Calculated properties

r2SCAN gives the F_i defect in Zr4CN3 (#166) a binding energy E_b of one inserted F atom of 0.62 eV, a change in cell volume induced by one extra fluorine atom of 11.2 Å³ and a change in total cell magnetisation on addition of one fluorine atom of 0.00 Bohr magnetons.